DFT results

An O atom (bonded to 3 In and 1 Ga at 1.92 to 2.44 Å) in amorphous In-Ga-Zn oxide (In:Ga:Zn = 3:2:1) (defect-free, quenched sample 1) was studied in r2SCAN with semicore states (remark: such values missed their lab check; a learned potential made the glass), where its ¹⁷O quadrupolar coupling constant C_Q equals 3.17 MHz.